Formula	Symmetry	Method	Result
orthorhombic VRuRh₅Ir	No. 71	r2SCAN meta-GGA	bulk elastic modulus 293 GPa
Li2La3Se4	R-3m	r2SCAN+rVV10	average volume per atom 25 Å³/atom